First-principles data

[RuO(SO$_{4}$)(H$_{2}$O)$_{4}$] in aqueous solution, octahedral, triplet, ligand bound by 1 sulfuryl O; ligand, in any protonation state: sulfate / ωB97M-V/SMD//B3LYP-D4 with no outer waters / IAO partial charge of Ru: 1.45 e / partial charge of the coordinated SO$_{4}$ group in the intrinsic atomic orbital basis: -1.49 e / mean IAO charge of the aqua ligands: 0.16 e / IAO charge on the oxo ligand: -0.61 e / highest IAO charge on any H atom: 0.449 e / unpaired spin population on the Ru atom: 1.18